## Fe7P (space group Im-3m)
r2SCAN meta-GGA results
ρ_calc: 7.52 g cm⁻³
decomposition energy (negative if stable): 40 meV/atom
cohesive energy: 4.60 eV atom⁻¹
N(EF): 0.46 per eV per atom

## SbNH₃Cl₅ (space group P1)
r2SCAN+D4 results
ΔEf: -0.66 eV atom⁻¹

## VSnCa₂O₆ (space group P2₁/c)
r2SCAN+U results
ΔEf: -2.74 eV atom⁻¹

## FeRb₂I₄ (space group P2₁)
PBEsol+DMFT at 600 K, paramagnetic results
maximum instantaneous local moment along a single axis (DMFT): 3.88 μ_B
largest long-time local moment (z component, paramagnetic DMFT): 3.9 μ_B
computed energy gap of the paramagnetic state from dynamical mean-field theory: 2.5 eV